First-principles data

Crystal & Space group & System & Theory & Remark & κ$_{L}$ along a in a single 100 nm grain [W/(m·K)] & Phonon thermal conductivity in the b direction inside one 100 nm grain [W/(m·K)] & Intragranular κ$_{lat}$ along the c axis (grain size 100 nm) [W/(m·K)] \\
\hline
double perovskite Ca$_{2}$AlNbO$_{6}$ & - & calculated at 600 K & r2SCAN & - & 3.2 & 3.1 & 3.2 \\
Ca$_{2}$ZnAsP & #36 & calculated at 600 K & r2SCAN & - & 1.8 & 0.85 & 1.2 \\
GeSi & #187 & calculated at 300 K & r2SCAN & - & 23 & 23 & 16 \\
Sr4Te3Se & P2/c & at 300 K & r²SCAN+rVV10 & - & 3.8 & 3.4 & 3.7 \\
barium orthotellurate (Ba$_{3}$TeO$_{6}$) & #148 & calculated at 600 K & r2SCAN & - & 1.4 & 1.4 & 1.2 \\
AlCrSe$_{3}$ & #62 & calculated at 600 K & r2SCAN & - & 1.5 & 7.9 & 1.6 \\
RbLaO$_{2}$ & #166 & calculated at 300 K & r2SCAN & - & 4.5 & 4.5 & 1.8 \\
La$_{2}$Hf$_{2}$O$_{5}$Te$_{2}$ & #139 & calculated at 600 K & r²SCAN+rVV10 & - & 3.6 & 3.6 & 0.85 \\
La3BiO3 & C2/m & at 300 K & r2SCAN & - & 1.3 & 2.4 & 1.2 \\
Ag$_{2}$Ga$_{2}$Te$_{3}$Se & #5 & calculated at 300 K & r²SCAN+rVV10 & - & 0.76 & 0.79 & 0.78 \\
niobium tetrachloride (NbCl$_{4}$) & #12 & calculated at 300 K & r²SCAN+rVV10 & - & 0.66 & 5.4 & 0.72 \\
FeScF$_{6}$ & #148 & calculated at 300 K & r²SCAN+U & - & 3.7 & 3.7 & 4.8 \\
CaMg2BiAs & P3m1 & at 600 K & r²SCAN+rVV10 & - & 1.4 & 1.4 & 1.0 \\
arsenic(V) oxide (As$_{2}$O$_{5}$) & #19 & calculated at 600 K & r2SCAN & - & 3.6 & 1.3 & 1.5 \\
chalcopyrite BeGeP$_{2}$ & - & calculated at 300 K & r2SCAN & - & 16 & 16 & 16 \\
Nb$_{21}$S$_{8}$ & #87 & calculated at 600 K & r2SCAN & metallic, and in good metals electrons carry most of the heat; the lattice part leaves out scattering by electrons, so may be too high & 1.8 & 1.8 & 5.7 \\